Calculated properties

When the isolated neutral S–Cr diatomic system (lowest-energy state found, with respect to the isolated atoms) is calculated with scalar-relativistic CCSD(T) (remark: not checked against measurements), the interaction energy (0.5 Å apart) is 804.2 eV, the interaction energy (0.6 Å apart) is 474.1 eV, the interaction energy (0.7 Å apart) is 290.6 eV, the interaction energy (0.8 Å apart) is 174.0 eV, the interaction energy (0.9 Å apart) is 103.9 eV and the interaction energy (1 Å apart) is 63.89 eV. When an O atom (bonded to 2 Hf at 2.10 to 2.31 Å and 2 Zr at 2.13 to 2.25 Å; 2.8 Å into the orthorhombic Hf0.5Zr0.5O2 from the interface) in a stack of o-Hf0.5Zr0.5O2(100) on a-SiO2 is calculated with HSE06 ΔSCF (remark: atoms' shifts narrowly missed their lab check; one small model of the interface; the alloy is an ordered stand-in), the core-level O 1s binding-energy shift (relative to the mean line inside the orthorhombic Hf0.5Zr0.5O2) is 0.13 eV. When an In atom (bonded to 6 O; 3.91 Å from the defect) at an O vacancy (charge 0; the missing O was bonded to 2 In and 1 Zn; nearest metals In at 1.4 Å, In at 2.1 Å, Zn at 2.2 Å, In at 3.2 Å and Zn at 3.3 Å) in In-Ga-Zn oxide (amorphous, 5:1:3 metal atomic ratio) is calculated with LAK on r2SCAN geometries (remark: such values missed their lab check, which had only other elements; a learned potential made the glass), the quadrupole coupling C_Q of ¹¹⁵In is 184 MHz. We ran HSE06 on r2SCAN+rVV10 geometries on a free-standing fluorite (Fm-3m) CeO2(110) slab with 5 cation layers (adsorbate-free) (remark: not checked against measurements) and found that its surface energy (mean of both faces) is 1.19 J/m2, its energy relative to the bulk cubic (fluorite, Fm-3m) phase is 620.7 meV per cation and its magnitude of the difference between its faces' vacuum levels is 0.00 eV.